formula, space group, system, theory, remark, highest Γ-point phonon frequency [1/cm]
Sn2CuIn, P4/mmm, on the lattice of Ag2CuIn, HSE, without LO-TO splitting, 223
CdHg2Se2Te, #44, constrained to the MgHg2Se2Te lattice, GGA-PBEsol, without LO-TO splitting, 185
NaCl-type indium(II) telluride, -, (111) in-plane biaxial strain of -1.2%, GGA-PBEsol, without LO-TO splitting, 93
Fe3Rh, #221, -, PET-OMat-S (machine-learned potential), not the ground state; without LO-TO splitting, 248
Ta3NbCo4Ge4, P-43m, -0.5% uniaxial strain along [110], MACE-MPA-0+D3(BJ) (machine-learned potential), without LO-TO splitting, 259
CdZn3Hg2S5Se, Cm, -, r²SCAN, without LO-TO splitting, 319
LaRu2, Fd-3m, on the lattice of LaCo2, HSE, without LO-TO splitting, 246
Au2Cu2SnSb, #107, -, GGA-PBEsol, without LO-TO splitting, 184
A15 Nb3Au, -, (111) in-plane biaxial strain of +1.5%, HISS, without LO-TO splitting, 270
MgYCu4, #216, -, HSE, without LO-TO splitting, 243
chromium monogermanide, #198, (001) in-plane biaxial strain of +1%, MACE-MPA-0 (machine-learned potential), without LO-TO splitting, 248
hafnium indium carbide, #160, -, GGA-PBEsol, without LO-TO splitting, 615
Mg4Te3O, #215, -, HSE, without LO-TO splitting, 390
RaBaSe2, #166, -, PET-MAD-S 1.6 (machine-learned potential), without LO-TO splitting, 139
SrAg5, #216, -, HSE, without LO-TO splitting, 201
Ta3Rh, #223, -, r²SCAN, without LO-TO splitting, 274